formula, space group, case, theory, remark, result
CoFe2Ni2, Cm, "point defect Mn_Fe (next to 2 Co, 4 Fe and 6 Ni), 16.7% Mn", PBE, -, spin polarisation near the Fermi level -44.51 %; net spin moment of the cell 24.96 μB; largest spin moment on one atom 3.000 μB
VSnO4, Cmmm, "neutral V vacancy, 24-atom cell", LAK, -, spin polarisation near the Fermi level -79.20 %; net spin moment of the cell 1 μB; largest spin moment on one atom 0.448 μB
L10 CoPt, -, "(110) facet, 5.6 Å film", PBEsol, doubtful, spin polarisation near the Fermi level -63.64 %
Cu, -, "(111)-cut slab, about 10 Å thick, with Ni for the outermost Cu", LDA, doubtful, spin polarisation near the Fermi level -38.85 %; largest spin moment on one atom 0.235 μB
FePt, -, "(110)-cut slab, about 11 Å thick ({100} on the underlying cubic axes), with Mn for the outermost Fe", PBEsol, doubtful, spin polarisation near the Fermi level -25.57 %
double perovskite Ba2MnMoO6, Fm-3m, -, r2SCAN, "doubtful: the average over energy may be far from the value at the Fermi level itself, and can even change the other way", spin polarisation near the Fermi level 30.67 %
CoFe2Pd, P4/mmm, "(110) facet, 7.8 Å film", PBE, doubtful, spin polarisation near the Fermi level -56.26 %
VSnS2Se2, Pm, "sheet, 2 layers", PBE+D3(BJ), "doubtful: differences from other cells or methods may come from unequal k-meshes, smearings or other settings", spin polarisation near the Fermi level 51.12 %; largest spin moment on one atom 0.929 μB
L12 FeNi3, -, "(111) facet, 8.1 Å film", WC, doubtful, spin polarisation near the Fermi level -63.83 %
orthorhombic perovskite CaO3Ru, -, "(100) facet, 8.3 Å film", r2SCAN, -, spin polarisation near the Fermi level -98.59 %; largest spin moment on one atom 1.057 μB
Ni2Pt, Immm, "(100) facet, 4.0 Å film", PBE, -, spin polarisation near the Fermi level -75.56 %; largest spin moment on one atom 0.847 μB
BiCe2O2, I4/mmm, "(101) facet, 3.8 Å film", PBEsol, -, spin polarisation near the Fermi level 91.86 %; largest spin moment on one atom 0.561 μB
Al, -, "(0001) film, about 12 Å thick, with Co for the outermost Al", r2SCAN, -, spin polarisation near the Fermi level -24.49 %; largest spin moment on one atom 1.580 μB
FeMnTe2, P-3m1, "(10-10) facet, 3.5 Å film", PBEsol, doubtful, spin polarisation near the Fermi level -44.40 %
L10 FeNi, -, "(110) facet, 10.5 Å film", PBEsol, doubtful, spin polarisation near the Fermi level -61.29 %
A-type Ce2O3, -, "(0001) facet, 5.9 Å film", PBEsol, -, spin polarisation near the Fermi level 99.49 %; largest spin moment on one atom 0.919 μB
Co2FeAl, Fm-3m, "Mn substituting for Fe, 1 in 8", PBE, "doubtful: the average over energy may be far from the value at the Fermi level itself, and can even change the other way", spin polarisation near the Fermi level 15.54 %
AuCoCuIn, F-43m, "(110) facet, 6.4 Å film", PW91, doubtful, spin polarisation near the Fermi level -58.89 %; largest spin moment on one atom 1.323 μB
Al3Ir2Mn3, P-6m2, "point defect Zn_Al (9-fold site), 16.7% Zn", PBE, "doubtful: the average over energy may be far from the value at the Fermi level itself, and can even change the other way", spin polarisation near the Fermi level -13.47 %
Al2CoIr, P4/mmm, "point defect Ga_Al, 25% Ga", r2SCAN+rVV10, -, spin polarisation near the Fermi level 36.07 %; net spin moment of the cell 0.784 μB; largest spin moment on one atom 0.625 μB
CuNi, P-6m2, "point defect Fe_Ni (site 3 of 3), 20% Fe", PBE, -, spin polarisation near the Fermi level -46.88 %; largest spin moment on one atom 2.477 μB
Co3Fe3NiPd2, P31m, "(10-10) facet, 15.4 Å film", PBEsol, -, spin polarisation near the Fermi level -69.14 %
Mn2RuGe, F-43m, -, PBEsol, "doubtful: the average over energy may be far from the value at the Fermi level itself, and can even change the other way", spin polarisation near the Fermi level 75.07 %
Ag4Gd3Li, Im-3m, -, PBEsol, -, spin polarisation near the Fermi level -47.49 %; largest spin moment on one atom 6.895 μB